First-principles data

Within B2GP-PLYP-D3(BJ)//ωB97X-D3(BJ), gaseous GaMe(OH2) (name: aqua(methyl)gallium) (remark: not checked against measurements; more diffuse functions might bind the anion more; the ion is at best metastable; a dipole-bound anion wouldn't show in this basis) is found to have an adiabatic electron affinity (anion is a weakly bound complex of fragments) of 0.01 eV.
The Rh_Ga defect in IGZO (InGaZnO₄) (P2/m, #10) (cation-ordered cell, M = 0 μB at charge +2, M = 1 μB at charge +1) was studied in DD-r2SCAN (remark: a lower electronic state was found; such barriers missed their lab check, and real ones can be far lower), where its Marcus-theory energy barrier to electron capture, initial charge +2 equals 0.77 eV, its classical thermal barrier for hole capture from the 1D configuration-coordinate model, starting charge state +1 equals 0.00 eV and its Marcus hole-capture barrier, q = +1 equals 0.01 eV.